Relaxed structures from a DFT study of interstitial Ni at the In core of the 90° Shockley partial in InP (F-43m)

They can include metastable forms and reference structures, such as a clean host or a free molecule. Learned potentials proposed many of the starting structures, and made any amorphous part.

The defect in the dipole's cell (In288NiP288), relaxed in r2SCAN:
577
Lattice="20.4103 -20.5032 0.021 22.9027 20.5032 -0.0398 0 0 16.707" pbc="T T T"
P 11.408 -10.682 0.022
P 21.129 -7.263 0.003
P 28.298 -7.266 0.001
In 8.945 -6.372 0.016
In 23.537 -6.397 0
In 30.697 -6.433 0.022
P 30.775 -3.866 0.008
P 37.689 -3.927 -0.002
P 8.838 -3.817 0.015
P 23.681 -3.835 -0.005
In 3.963 -2.976 0.006
In 18.862 -2.984 -0.005
P 19.341 -0.46 0.01
In 1.113 0.427 0.002
In 8.191 0.403 0.035
P 36.878 2.934 -0.008
P 22.076 3.024 -0.014
In 17.38 3.895 -0.013
In 24.499 3.876 -0.014
P 17.445 6.445 0.001
P 24.605 6.431 -0.007
P 31.88 6.354 0.039
In 34.304 7.242 -0.007
In 19.831 7.295 -0.006
In 27.025 7.271 0
P 12.646 9.794 -0.015
P 19.841 9.845 0.002
P 27.053 9.831 -0.006
In 15.039 10.631 0.03
In 22.237 10.702 -0.01
In 29.472 10.685 0.008
P 29.434 13.246 -0.014
P 22.181 13.258 -0.016
In 17.387 14.029 -0.005
In 24.587 14.11 -0.022
In 19.636 17.495 -0.032
P 3.538 -0.438 0.066
In 31.865 3.777 0.113
P 15.002 13.179 0.087
In 14.471 0.636 0.19
In 33.178 -3.088 0.287
P 33.929 -0.617 0.9
In 12.02 0.594 1.506
P 36.002 -0.629 1.741
P 12.725 -3.745 1.928
In 12.659 -6.32 2.03
P 15.966 -0.512 2.026
P 30.048 -0.5 2.005
P 22.932 -0.419 2.044
In 25.379 0.444 1.986
In 40.849 0.448 2.039
P 11.43 3.049 2.018
In 6.763 3.892 2.035
In 13.791 3.958 2.046
In 9.066 7.279 2.03
In 23.223 17.513 2.049
P 22.843 20.059 2.046
P 17.626 -17.508 2.089
In 20.039 -16.65 2.095
P 19.914 -14.097 2.093
P 27.085 -14.064 2.068
In 15.03 -13.275 2.099
In 22.321 -13.242 2.092
P 15.034 -10.698 2.095
P 22.283 -10.685 2.088
P 29.446 -10.681 2.077
In 31.856 -9.901 2.088
In 10.21 -9.773 2.116
In 17.463 -9.839 2.098
In 24.682 -9.822 2.088
P 31.84 -7.362 2.092
P 17.511 -7.277 2.103
P 24.714 -7.266 2.085
P 10.218 -7.189 2.103
In 19.931 -6.405 2.091
In 27.114 -6.423 2.084
P 27.218 -3.864 2.074
P 5.218 -3.814 2.107
P 20.071 -3.843 2.082
In 36.509 -3.141 2.101
In 15.248 -2.976 2.057
In 22.494 -2.96 2.07
In 29.615 -3.041 2.093
In 7.641 -2.915 2.142
In 4.789 0.431 2.134
P 4.397 2.977 2.072
P 18.525 3.04 2.091
P 25.711 2.992 2.061
In 35.544 3.717 2.08
In 28.164 3.824 2.072
In 20.92 3.889 2.088
P 35.507 6.312 2.069
P 21.012 6.439 2.086
P 28.243 6.392 2.082
P 13.841 6.489 2.083
In 30.676 7.237 2.132
In 16.248 7.27 2.087
In 23.414 7.295 2.084
P 16.244 9.815 2.113
P 30.701 9.817 2.097
P 23.439 9.852 2.082
In 18.634 10.67 2.092
In 25.849 10.705 2.081
P 18.582 13.221 2.093
P 25.81 13.265 2.072
In 20.969 14.09 2.076
In 28.226 14.13 2.077
P 20.835 16.646 2.057
In 34.219 -6.539 2.221
In 18.334 0.503 2.153
P 7.244 -0.376 2.256
P 33.033 2.881 2.25
P 34.161 -4.001 2.408
In 32.35 0.414 2.65
P 12.349 -0.436 3.861
In 28.827 0.427 4.036
In 37.084 0.426 3.991
In 11.637 -2.899 4.089
P 26.442 -0.439 4.125
P 39.563 -0.437 4.056
In 14.765 0.383 4.128
P 14.941 2.962 4.1
P 36.85 2.968 4.149
P 7.884 3.097 4.146
In 39.291 3.836 4.131
In 10.27 3.942 4.118
P 10.258 6.483 4.122
P 24.435 16.651 4.142
In 19.635 17.527 4.133
P 21.232 -17.519 4.182
In 23.633 -16.661 4.185
P 16.277 -14.109 4.181
P 23.508 -14.107 4.18
In 18.7 -13.253 4.181
In 25.903 -13.252 4.174
P 11.418 -10.685 4.195
P 18.677 -10.695 4.181
P 25.851 -10.7 4.175
In 28.248 -9.874 4.17
In 13.832 -9.776 4.173
In 21.089 -9.831 4.177
P 21.133 -7.272 4.173
P 28.243 -7.332 4.174
P 13.854 -7.193 4.152
In 30.655 -6.595 4.187
In 16.305 -6.379 4.184
In 23.536 -6.399 4.169
In 9.026 -6.241 4.195
P 30.635 -4.07 4.166
P 37.699 -3.901 4.203
P 16.418 -3.816 4.192
P 23.67 -3.841 4.156
P 9.059 -3.635 4.2
In 3.937 -2.988 4.186
In 18.88 -2.971 4.167
In 26.078 -2.985 4.157
P 3.542 -0.446 4.177
P 19.369 -0.44 4.247
In 1.138 0.434 4.152
In 21.799 0.44 4.173
P 29.358 2.946 4.182
P 22.094 2.993 4.164
In 17.316 3.857 4.171
In 24.511 3.861 4.153
P 31.879 6.349 4.244
P 17.408 6.411 4.182
P 24.619 6.424 4.164
In 34.31 7.233 4.164
In 12.654 7.292 4.174
In 19.805 7.263 4.175
In 27.037 7.284 4.166
P 12.639 9.831 4.176
P 19.827 9.817 4.177
P 27.079 9.852 4.165
In 15.047 10.617 4.209
In 22.223 10.684 4.171
In 29.501 10.733 4.176
P 22.172 13.241 4.163
P 29.505 13.314 4.16
In 17.389 14.047 4.188
In 24.575 14.097 4.158
In 31.85 3.771 4.332
P 15.022 13.156 4.263
In 8.38 0.579 4.385
In 32.921 -3.126 4.486
P 32.251 -0.637 5.126
In 10.872 0.582 5.66
P 30.172 -0.632 5.947
P 36.12 -0.501 6.136
In 40.82 0.432 6.147
P 20.095 -3.844 6.249
In 29.574 -3.125 6.237
In 25.363 0.462 6.245
P 11.441 3.035 6.176
In 13.835 3.838 6.214
In 20.894 3.846 6.247
In 28.133 3.857 6.244
P 13.84 6.401 6.235
In 9.068 7.273 6.225
P 25.8 13.245 6.243
In 20.968 14.097 6.248
In 28.215 14.106 6.242
P 20.83 16.656 6.225
In 23.22 17.524 6.227
P 22.85 20.074 6.194
P 17.603 -17.519 6.262
In 20.023 -16.664 6.268
P 19.905 -14.107 6.272
P 27.084 -14.069 6.276
In 22.313 -13.251 6.269
In 15.074 -13.225 6.269
P 15.052 -10.66 6.257
P 22.275 -10.692 6.268
P 29.447 -10.682 6.262
In 31.85 -9.879 6.291
In 10.217 -9.768 6.282
In 17.48 -9.819 6.266
In 24.673 -9.829 6.259
P 17.527 -7.26 6.259
P 24.699 -7.273 6.261
P 31.839 -7.338 6.3
P 10.229 -7.182 6.279
In 19.949 -6.402 6.26
In 27.102 -6.45 6.264
In 12.669 -6.304 6.265
P 27.18 -3.895 6.258
P 5.2 -3.844 6.264
P 12.739 -3.719 6.271
In 22.52 -2.975 6.253
In 36.5 -3.049 6.275
In 7.612 -2.923 6.267
In 15.246 -2.915 6.3
P 7.004 -0.433 6.317
P 22.959 -0.437 6.259
In 4.634 0.425 6.298
In 18.122 0.433 6.311
P 4.388 2.982 6.259
P 18.49 2.98 6.252
P 25.695 3.006 6.252
In 35.639 3.843 6.278
In 6.764 3.884 6.261
P 21.002 6.406 6.257
P 28.235 6.416 6.262
P 35.558 6.402 6.254
In 16.226 7.255 6.272
In 23.405 7.271 6.25
In 30.665 7.267 6.307
P 16.237 9.803 6.297
P 23.433 9.831 6.255
P 30.701 9.84 6.271
In 18.631 10.654 6.265
In 25.844 10.685 6.252
P 18.589 13.205 6.266
In 34.229 -6.528 6.365
P 15.664 -0.376 6.394
P 33.219 2.939 6.431
P 34.184 -3.985 6.484
In 33.841 0.463 6.821
P 10.594 -0.432 8.045
In 29.131 0.435 8.19
In 37.359 0.403 8.169
In 25.896 -13.203 8.348
In 28.273 -9.82 8.347
P 13.892 -7.232 8.329
P 16.48 -3.842 8.346
P 23.684 -3.835 8.348
In 18.925 -2.986 8.349
In 26.093 -2.96 8.342
In 11.27 -2.905 8.262
P 19.375 -0.452 8.338
P 39.744 -0.453 8.28
P 26.646 -0.433 8.258
In 21.775 0.446 8.325
P 36.879 2.935 8.346
P 7.942 2.978 8.326
P 22.078 2.995 8.339
P 29.395 2.977 8.31
P 15.011 3.099 8.334
In 10.306 3.884 8.282
In 17.383 3.906 8.343
In 24.494 3.869 8.338
In 39.294 3.851 8.324
P 10.258 6.433 8.303
P 24.602 6.424 8.346
In 12.66 7.236 8.324
In 19.833 7.288 8.346
In 34.309 7.251 8.346
P 12.647 9.781 8.338
P 27.054 9.829 8.347
In 22.236 10.698 8.343
P 29.439 13.248 8.339
P 22.181 13.255 8.337
In 17.386 14.029 8.348
In 24.585 14.108 8.332
P 24.453 16.664 8.314
In 19.634 17.495 8.321
P 21.223 -17.523 8.358
In 23.62 -16.658 8.363
P 16.282 -14.094 8.361
P 23.512 -14.099 8.358
In 18.703 -13.241 8.361
P 11.417 -10.669 8.376
P 18.675 -10.68 8.359
P 25.869 -10.652 8.35
In 13.843 -9.802 8.353
In 21.088 -9.821 8.356
P 21.131 -7.26 8.356
P 28.296 -7.264 8.354
In 8.95 -6.367 8.37
In 16.332 -6.397 8.35
In 23.54 -6.397 8.353
In 30.695 -6.431 8.375
P 30.772 -3.864 8.361
P 37.688 -3.927 8.351
P 8.851 -3.812 8.369
In 3.962 -2.977 8.36
P 3.538 -0.439 8.419
In 1.113 0.427 8.355
In 8.199 0.403 8.392
P 17.443 6.45 8.355
P 31.885 6.36 8.392
In 27.022 7.269 8.352
P 19.84 9.839 8.355
In 15.034 10.633 8.383
In 29.473 10.686 8.361
P 14.999 13.18 8.44
In 14.558 0.585 8.547
In 31.869 3.782 8.466
In 33.176 -3.087 8.64
P 33.928 -0.616 9.253
In 12.083 0.58 9.847
P 36.001 -0.628 10.094
P 12.751 -3.721 10.282
In 25.395 0.447 10.341
P 17.627 -17.508 10.442
In 20.039 -16.65 10.447
P 19.915 -14.097 10.445
P 27.084 -14.063 10.421
In 22.321 -13.24 10.445
P 15.036 -10.691 10.446
P 22.283 -10.683 10.442
P 29.446 -10.682 10.429
In 31.855 -9.901 10.437
In 17.463 -9.827 10.448
In 24.682 -9.82 10.443
P 31.839 -7.362 10.444
P 24.713 -7.263 10.441
In 19.938 -6.402 10.448
In 27.113 -6.421 10.439
In 12.671 -6.3 10.385
P 27.217 -3.862 10.431
In 22.514 -2.966 10.435
In 29.614 -3.039 10.447
In 15.279 -2.933 10.416
P 30.047 -0.498 10.361
P 22.956 -0.426 10.405
In 18.288 0.433 10.443
In 40.849 0.448 10.392
P 4.397 2.977 10.425
P 11.437 3.027 10.375
P 18.515 2.99 10.43
P 25.716 2.995 10.412
In 35.545 3.719 10.433
In 28.169 3.827 10.424
In 6.763 3.892 10.387
In 13.799 3.926 10.406
In 20.907 3.862 10.431
P 35.509 6.315 10.422
P 21.008 6.419 10.436
P 28.246 6.394 10.434
P 13.845 6.464 10.435
In 9.067 7.277 10.382
In 16.241 7.276 10.438
In 23.409 7.286 10.436
P 23.437 9.845 10.434
P 30.706 9.822 10.449
In 18.632 10.67 10.443
In 25.847 10.702 10.434
P 18.581 13.221 10.445
P 25.81 13.263 10.424
In 20.968 14.09 10.428
In 28.226 14.129 10.429
P 20.835 16.645 10.41
In 23.223 17.513 10.402
P 22.842 20.059 10.399
In 15.032 -13.27 10.451
In 10.215 -9.764 10.47
P 17.513 -7.261 10.453
P 10.229 -7.178 10.456
P 5.22 -3.815 10.459
P 20.087 -3.839 10.456
In 36.508 -3.141 10.454
In 7.643 -2.915 10.494
P 15.923 -0.447 10.476
In 4.79 0.431 10.485
In 30.679 7.241 10.485
P 16.241 9.819 10.464
In 34.218 -6.539 10.575
P 7.244 -0.376 10.608
P 33.035 2.883 10.604
P 34.159 -4 10.761
In 32.35 0.415 11.004
P 12.379 -0.432 12.244
In 37.083 0.426 12.344
In 11.64 -2.888 12.441
P 39.563 -0.436 12.409
In 28.826 0.428 12.393
P 21.232 -17.519 12.534
In 23.633 -16.66 12.537
P 16.278 -14.109 12.532
P 23.508 -14.106 12.533
In 18.7 -13.252 12.531
In 25.903 -13.252 12.526
P 11.418 -10.685 12.548
P 18.677 -10.694 12.528
P 25.852 -10.7 12.528
In 28.248 -9.874 12.522
In 13.833 -9.776 12.525
In 21.088 -9.83 12.531
P 21.132 -7.27 12.531
P 28.243 -7.331 12.527
P 13.854 -7.194 12.505
In 30.655 -6.595 12.539
In 16.304 -6.374 12.538
In 23.536 -6.399 12.528
In 9.027 -6.238 12.546
P 30.635 -4.07 12.519
P 23.671 -3.841 12.527
In 3.937 -2.988 12.537
In 18.875 -2.976 12.543
In 26.079 -2.984 12.517
P 3.542 -0.445 12.529
P 26.44 -0.437 12.486
In 1.138 0.434 12.504
In 21.815 0.446 12.524
P 29.358 2.947 12.536
P 14.947 2.969 12.486
P 22.101 2.999 12.512
P 36.85 2.969 12.502
P 7.884 3.099 12.497
In 39.291 3.836 12.483
In 10.273 3.937 12.467
In 17.32 3.869 12.495
In 24.517 3.864 12.504
P 17.41 6.42 12.525
P 24.621 6.426 12.516
P 10.259 6.479 12.473
In 34.31 7.232 12.517
In 12.653 7.293 12.515
In 19.808 7.268 12.519
In 27.04 7.285 12.518
P 12.639 9.832 12.524
P 19.828 9.821 12.527
P 27.08 9.854 12.517
In 22.224 10.686 12.522
In 29.502 10.734 12.527
P 22.173 13.243 12.515
P 29.506 13.315 12.511
In 17.389 14.047 12.54
In 24.576 14.098 12.51
P 24.435 16.652 12.494
In 19.635 17.528 12.486
P 37.699 -3.9 12.556
P 16.41 -3.811 12.553
P 9.061 -3.632 12.55
P 19.388 -0.444 12.557
In 14.793 0.391 12.595
P 31.88 6.349 12.596
In 15.047 10.618 12.563
P 15.022 13.157 12.616
In 8.382 0.581 12.735
In 31.851 3.771 12.686
In 32.921 -3.126 12.84
P 32.251 -0.637 13.48
In 10.872 0.582 14.011
P 30.172 -0.633 14.302
P 36.12 -0.502 14.489
In 40.82 0.432 14.5
P 11.44 3.037 14.531
P 22.851 20.075 14.547
P 17.603 -17.519 14.615
In 20.023 -16.663 14.621
P 19.904 -14.107 14.624
P 27.084 -14.068 14.628
In 22.312 -13.252 14.622
In 15.072 -13.23 14.621
P 15.051 -10.666 14.609
P 22.275 -10.693 14.622
P 29.448 -10.681 14.614
In 31.851 -9.878 14.64
In 10.209 -9.78 14.635
In 17.479 -9.828 14.615
In 24.674 -9.83 14.614
P 17.524 -7.272 14.607
P 24.7 -7.275 14.617
P 10.213 -7.198 14.631
In 27.102 -6.451 14.618
In 19.941 -6.403 14.618
In 12.651 -6.332 14.618
P 27.182 -3.897 14.615
P 5.198 -3.843 14.616
P 12.697 -3.757 14.623
P 20.08 -3.844 14.621
In 29.576 -3.127 14.592
In 22.504 -2.969 14.617
In 36.501 -3.049 14.628
In 7.609 -2.922 14.616
P 22.938 -0.43 14.627
In 18.216 0.529 14.571
In 25.35 0.461 14.604
P 4.387 2.983 14.612
P 25.692 3.005 14.607
P 18.519 3.055 14.583
In 35.638 3.84 14.632
In 6.762 3.884 14.611
In 13.824 3.875 14.57
In 20.924 3.888 14.59
In 28.131 3.854 14.598
P 13.836 6.429 14.587
P 21.013 6.439 14.607
P 28.232 6.414 14.615
P 35.556 6.399 14.607
In 9.068 7.274 14.574
In 16.232 7.255 14.625
In 23.417 7.287 14.603
P 16.24 9.803 14.649
P 23.438 9.843 14.607
P 30.694 9.833 14.623
In 18.633 10.656 14.617
In 25.849 10.692 14.605
P 18.59 13.207 14.618
P 25.802 13.249 14.596
In 20.97 14.099 14.601
In 28.216 14.108 14.594
P 20.831 16.657 14.578
In 23.221 17.525 14.58
P 31.84 -7.337 14.651
In 34.231 -6.529 14.72
In 15.187 -2.958 14.666
P 7.002 -0.432 14.666
In 4.632 0.425 14.65
In 30.662 7.262 14.66
P 34.185 -3.985 14.838
P 33.218 2.938 14.785
P 15.648 -0.447 14.863
In 33.841 0.462 15.175
P 10.583 -0.439 16.392
In 29.124 0.433 16.544
In 37.359 0.402 16.522
In 11.254 -2.916 16.615
P 39.745 -0.453 16.633
Ni 17.045 -0.359 16.626
P 26.639 -0.434 16.613
In 10.296 3.893 16.628
P 21.222 -17.522 16.711
In 23.62 -16.659 16.716
P 16.28 -14.096 16.715
P 23.512 -14.099 16.711
In 18.702 -13.243 16.715
In 25.897 -13.205 16.701
P 18.673 -10.684 16.712
P 25.871 -10.654 16.704
In 13.835 -9.822 16.707
In 21.087 -9.824 16.71
In 28.275 -9.822 16.699
P 13.875 -7.259 16.682
In 16.317 -6.441 16.705
P 16.442 -3.9 16.697
In 26.089 -2.961 16.696
In 21.741 0.484 16.682
P 7.938 2.979 16.678
P 29.391 2.974 16.665
P 14.997 3.135 16.684
In 39.294 3.849 16.678
P 10.256 6.44 16.656
In 12.656 7.252 16.678
P 24.453 16.665 16.668
